Simulation summary

According to PBEsol, orthorhombic TaV4Ni in Cmmm (remark: doubtful: the cell and its end members may not have kept one structure) has a mixing energy relative to V5Ni and Ta5Ni in the Cmmm structure of 16.63 meV per atom.